Calculated properties

[r²SCAN] TiRu4BeSi2 (I41/amd): magnetization M = 0.00 Bohr magnetons per atom
[r²SCAN+rVV10] K3V5O14 (P-1): magnetization M = 0.00 Bohr magnetons per atom
[r²SCAN] CuP3 (Im-3): magnetization M = 0.00 Bohr magnetons per atom
[r²SCAN+U] ZnNi17O18(SeO3)2 (R-3m) (remark: the magnetic order is undecided): magnetization M = 0.14 Bohr magnetons per atom
[r²SCAN] Ca3Mg2Cu2Sb4 (P-3m1): magnetization M = 0.00 Bohr magnetons per atom
[r²SCAN+rVV10] Ba2PdCu (P63/mmc): magnetization M = 0.00 Bohr magnetons per atom
[r²SCAN] GdYH2O2 (P4/nmm): magnetization M = 0.00 Bohr magnetons per atom
[r²SCAN] TiN3 (P4/nmm): magnetization M = 0.00 Bohr magnetons per atom
[r²SCAN+rVV10] CdZn3Sb2Te3 (P2221): magnetization M = 0.00 Bohr magnetons per atom
[r²SCAN+rVV10] Y2O2Se (P-3m1): magnetization M = 0.00 Bohr magnetons per atom
[HSEsol] LiDy2NbO6 (R3) (remark: 4f moments left out): magnetization M = 0.00 Bohr magnetons per atom
[r²SCAN] CdIn (R-3m): magnetization M = 0.00 Bohr magnetons per atom
[r²SCAN+rVV10] MoTe (P63/m): magnetization M = 0.00 Bohr magnetons per atom
[r²SCAN] TbNiC2 (Amm2) (remark: 4f moments left out): magnetization M = 0.00 Bohr magnetons per atom
[r²SCAN] Y6FeSb2 (P-62m): magnetization M = 0.06 Bohr magnetons per atom
[r²SCAN] AgMnSe2 (P3m1): magnetization M = 1.00 Bohr magnetons per atom
[r²SCAN] LuScTe2Se2 (C2/c): magnetization M = 0.00 Bohr magnetons per atom
[r²SCAN] SrSnBi2 (P4/mmm): magnetization M = 0.00 Bohr magnetons per atom
[r²SCAN] Cu4ZnSn (F-43m): magnetization M = 0.00 Bohr magnetons per atom
[r²SCAN] TiMo2 (I4/mmm): magnetization M = 0.00 Bohr magnetons per atom
[r²SCAN] Nd2PdPtO5 (Pm) (remark: 4f moments left out): magnetization M = 0.00 Bohr magnetons per atom
[r²SCAN] ZnBe13S15 (Cm): magnetization M = 0.00 Bohr magnetons per atom
[r²SCAN] FeIr (P4/mmm): magnetization M = 0.00 Bohr magnetons per atom
[r²SCAN+rVV10] LaZnSbO (P4/nmm): magnetization M = 0.00 Bohr magnetons per atom
[r²SCAN+rVV10] ScGeS3 (P-31m): magnetization M = 0.00 Bohr magnetons per atom
[r²SCAN] TiTa4Fe6Sb5 (I-4) (remark: the magnetic order is undecided): magnetization M = 0.06 Bohr magnetons per atom
[HSE06+D3] BaTe3O8 (P42/m): magnetization M = 0.00 Bohr magnetons per atom
[r²SCAN] Mg2PtH (I4/mcm): magnetization M = 0.00 Bohr magnetons per atom
[r²SCAN+rVV10] HgAlSi5As3 (P1): magnetization M = 0.00 Bohr magnetons per atom
[r²SCAN+rVV10] MoTeO2F6 (Cm): magnetization M = 0.00 Bohr magnetons per atom
[r²SCAN+rVV10] In3Sn(PF6)3Cl2 (P1): magnetization M = 0.00 Bohr magnetons per atom
[r²SCAN] VMnFe2 (F-43m): magnetization M = 1.34 Bohr magnetons per atom